| crystal | space group | theory | remark | result | experimental value |
|---|---|---|---|---|---|
| Na4Cu4Se3S | No. 187 | r²SCAN | - | calculated smallest direct gap 0.44 eV | - |
| Gd2CuSb4 | No. 115 | r2SCAN+rVV10 | - | maximum on-site magnetic moment 7.08 μB; magnetization 0.00 T; Fermi-level spin polarization magnitude 0.0 %; magnetic energy difference ΔE = E_other − E_FM (lowest-energy other order) -8 meV per magnetic atom | - |
| Mg2FeH5 | No. 139 | r²SCAN | - | volume per atom 7.8 Å^3/atom | - |
| CuSbS2 | Pnma | HSE06+D3 | - | calculated smallest direct gap 1.82 eV; D_calc 5.25 g/cm3; energy relative to competing phases -39 meV atom⁻¹ | smallest direct gap 1.6 eV (300 K, optical absorption), density 5.011 g/cm³ (chalcostibite, calculated from X-ray cell) |
| RbFeSe2 | No. 119 | HSE | - | calculated smallest direct gap 1.83 eV; D_calc 4.46 g/cm3 | - |
| CsMgFeS3 | No. 12 | r2SCAN+rVV10 | - | volume per atom 27.1 Å^3/atom | - |
| NaGd(SO4)2·H2O | No. 154 | r2SCAN+rVV10 | the magnetic order is undecided | maximum on-site magnetic moment 6.90 μB; magnetization 0.48 T | - |
| RbSnF3 | P63mc | GGA-PBEsol | - | magnetic moment 0.00 μ_B/atom | - |